First-principles data

r²SCAN+rVV10, harmonic run on Ga2Se5 (P21212) finished: min. optical phonon freq. at Γ (DFT-r2SCAN, neg. if imag.) = 33 1/cm, ω_max(Γ) (r2SCAN, no LO-TO splitting) = 291 1/cm, lowest wavenumber of the cell-doubling phonons calculated with r2SCAN (negative if imaginary) = 18 1/cm, max. imag. phonon freq. (r2SCAN, listed as negative, 0 if none) = 0 1/cm, highest lattice vibrational frequency from the r2SCAN meta-GGA = 291 1/cm, ⟨ωph⟩ (r2SCAN) = 152 1/cm
phonons alone in r²SCAN, at 300 K run on NaCo2As2 (I4/mmm) finished: mean free path of conduction electrons at 300 K with the r2SCAN meta-GGA = 6.7 nm